Formula & System & Theory & Remark & Solution energy, taking up monoclinic TaON and giving off monoclinic HfO2 [eV per Ta] & Change in vacuum-level discontinuity on dopant incorporation (surface near the dopants minus remote surface) [eV] \\
\hline
free-standing HfO2 slab (parent phase: monoclinic P21/c, orientation: (001), cation layers: 6) & (2×1) surface supercell, unpassivated, 1 Ta_Hf + 1 N_O per 53 Å², dopants in the subsurface (second) cation layer & r²SCAN+rVV10 & not checked against measurements & 0.433 & -0.22 \\